Simulation summary

| crystal | symmetry | method | volume per atom [Å3/atom] |
|---|---|---|---|
| ScFeO3 | R-3c, #167 | rigid-ion Morse (force field) | 10.8 |
| ZrTa3Si2 | Fmm2, #42 | PBEsol | 16.5 |